- AB-type thermal ALD of Ir on Ir(111) (A = Ir(EtCp)(CO)2, B = H2O), doses: 10 Pa for 2 s then 100 Pa for 10 s, with 5 s purges: a mean-field microkinetic model on rev-vdW-DF2 (worse than guessing on published processes) (remark: this model missed its lab check; the precursor already loosens a ligand as it lands; the model has no sink for the precursor's carbon, so any that stays limits growth; self-limited growth) net growth per cycle (GPC) of Ir at 400 °C 27 atoms/nm²